DFT results

formula  case  theory  remark  ΔEC on doping (host-core aligned) [eV]  conduction-band-edge spectral weight after doping [%]  B share of the CB edge [%]
B-doped InGaZnO₄ (R3m, 11.1% of Ga sites substituted, 1.4×10²¹ cm⁻³)  ordered uncharged dopants of point symmetry m, crystal with separate gallium and zinc layers, r2SCAN-optimized lattice of the undoped material, spin-orbit effects ignored  DFT-r2SCAN  not checked against measurements; another form is close in energy, and other methods may prefer it  -0.028  92  0.9